First-principles data

Formula	Symmetry	System	Functional	E_vac − E_VBM [eV]
(0 1 0) monoclinic BiScO4 surface	P2/c	top layer 2 O, then Sc, from the bulk band edges	r2SCAN	7.57
(0 0 1) monoclinic indium vanadate surface	C2/m	top layer 2 O, then In, from the bulk band edges	HSE06	8.46
(0001) trigonal Ge2Sb2Se5 surface	P-3m1	top layer Se, then Sb, from the bulk band edges	HSE06	4.96
(1 1 2) tetragonal Hf3GeO8 surface	I-42m	top layer O, then O and 2 O, from the bulk band edges	r2SCAN	7.55
(1 0 0) barite-type barium tetrafluoroberyllate surface	-	top layer Ba, then F, from the bulk band edges	HSE06	8.30
Mg4P6N12S	I-43m	(110) surface, ending in half a plane of P over 2 N, from the bulk band edges	HSE06	7.67
(0 0 1) triclinic Ge7Si25 surface	P1	top layer Ge2Si2, then GeSi3, Ge2Si2 and 4 Si, from the bulk band edges	r2SCAN	4.88
(0 1 0) orthorhombic K2NaGaP2 surface	Ibam	top layer K, then P, from the bulk band edges	r2SCAN+rVV10	2.25
(0001) rhombohedral Bi2GeTe4 surface	R-3m	top layer Te, then Bi, from the bulk band edges	r2SCAN+rVV10	5.08
(1 1 0) orthorhombic Sr5Al2As6 surface	Pbam	top layer a half-occupied layer of Sr, then Al, from the bulk band edges	r2SCAN+rVV10	3.28
C13H10CdFNO5	P-1	(011) surface, ending in H over CH2, from the bulk band edges	r2SCAN+rVV10	6.53
Sc2S3	C2/m	(010) surface, ending in ScS2 over Sc2S2, from the bulk band edges	HSE06	5.94